r²SCAN predicts that CeNi$_{2}$Al$_{3}$ (space group P6/mmm) has a longitudinal elastic wave velocity of 6.13 km/s, a transverse acoustic velocity of 3.65 km/s and a Debye temp. of 476 K.